Task: estimate the DFT-PBEsol result for tetragonal Sr2ZrRuO6 (strontium zirconium ruthenium oxide) (#87) (+1.6% strain applied along the [001] axis).
Answer: lattice parameter along the a axis 5.605 angstrom, c 8.202 angstrom, ρ 5.974 g/cc, avg. NN distance rNN 2.114 angstrom, minimum first-shell coordination distance d_min of Zr 2.059 angstrom and largest Zr–ligand distance in the first coordination shell 2.097 angstrom